{"compound": "AlMe3 adsorbed on bare tetragonal SrTiO3(001), TiO2-ended", "system": "coverage 0.83 per nm², intact", "method": "HSE06-D3//r²SCAN+rVV10", "remark": "not checked against measurements; the real surface's reconstruction is left out; counts from the monomer, though the vapour can be largely dimers; at best metastable, as a reacted form is lower in r2SCAN+rVV10", "E_slab+ads − E_slab − E_ads,free [eV]": -2.68}
{"compound": "Ru(EtCp)2 adsorbed on Si0.5Ge0.5(100)-(2×1), with one Cl on each dimer atom", "system": "coverage 0.82 per nm², intact", "method": "rev-vdW-DF2//r²SCAN+rVV10", "remark": "not checked against measurements; the gap nearly closes, so it's sensitive to the cell and method; one random arrangement of the alloy", "E_slab+ads − E_slab − E_ads,free [eV]": -0.64}
{"compound": "cymene adsorbed on Ru(10-11)", "system": "cymene: p-cymene", "method": "rev-vdW-DF2", "remark": "this method missed its lab check", "chemisorption or physisorption energy (negative if bound) [eV]": -2.98, "ΔEf [CH₄(g)/H₂(g) reference] [eV]": 5.63}
{"compound": "Mo(NMe2)4 adsorbed on bare Mo(110)", "system": "coverage 0.89 per nm², intact", "method": "rev-vdW-DF2", "remark": "the same calculation in r2SCAN+rVV10 missed its lab check; partly dissociated, with a bond stretched by over 18%", "E_slab+ads − E_slab − E_ads,free [eV]": -3.90}
{"compound": "surface-bound SiF₃N(CH₃)₂ on (101̄1)-oriented hexagonal MoSi₂ with silicon termination", "method": "rev-vdW-DF2", "remark": "this method missed its lab check", "chemisorption or physisorption energy (negative if bound) [eV]": -0.51, "formation energy with respect to gaseous CH₄, NH₃, SiH₄, HF and H₂ [eV]": -3.09}
{"compound": "BuSH adsorbed on bare cubic TaN(100), distorted", "system": "coverage 0.65 per nm², intact", "method": "rev-vdW-DF2", "remark": "the same calculation in r2SCAN+rVV10 missed its lab check; the thin slab distorts; the surface is metastable, as it has a lower form", "E_slab+ads − E_slab − E_ads,free [eV]": -1.25}
{"compound": "C₂H₂/TiN(100), clean surface", "system": "coverage 0.86 per nm², intact", "method": "vdW-DF2", "remark": "the same calculation in r2SCAN+rVV10 missed its lab check", "E_slab+ads − E_slab − E_ads,free [eV]": -0.56}
{"compound": "N2O adsorbed on AlN(0001), with NH2 on three in four of the top Al atoms and NH3 on the rest", "system": "coverage 1.00 per nm², intact", "method": "rev-vdW-DF2//r²SCAN+rVV10", "remark": "not checked against measurements; the slab has an unscreened polarization field", "E_slab+ads − E_slab − E_ads,free [eV]": -0.18}
{"compound": "adsorbed MoF₆ on clean Pnma NiSi(010), with b the shortest cell edge", "system": "coverage 0.89 per nm², intact", "method": "r²SCAN+rVV10", "remark": "not checked against measurements; partly dissociated, with a bond stretched by over 18%; the thin slab distorts; the surface is metastable, as it has a lower form; at best metastable, as a reacted form is lower in r2SCAN+rVV10", "E_slab+ads − E_slab − E_ads,free [eV]": -3.55}
{"compound": "TiCl₄/OH:4H-SiC(0001), with each top-layer Si bonded to a single OH", "system": "coverage 1.02 per nm², intact", "method": "CCSD(T)-corrected RPA+rSE//r²SCAN+rVV10", "remark": "not checked against measurements; an idealized termination", "E_slab+ads − E_slab − E_ads,free [eV]": -0.35}
{"compound": "Zr(NMe2)4 adsorbed on hydroxylated monoclinic HfO2(-111), with 2.3 terminal OH and 2.3 bridging OH per nm²", "system": "coverage 0.76 per nm², intact", "method": "HSE06-D3//r²SCAN+rVV10", "remark": "not checked against measurements; at best metastable, as a reacted form is lower in r2SCAN+rVV10", "E_slab+ads − E_slab − E_ads,free [eV]": -3.23}
{"compound": "atomic O adsorbed on GaN(10-10), with one F on each top Ga and one H on each top N", "system": "coverage 1.01 per nm²", "method": "ωB97M-V//r²SCAN+rVV10", "remark": "not checked against measurements; a bond of the surface opens", "E_slab+ads − E_slab − E_ads,free [eV]": -2.04, "E(adsorbate/surface) − E(surface) − ½E(O₂) [eV]": 0.63}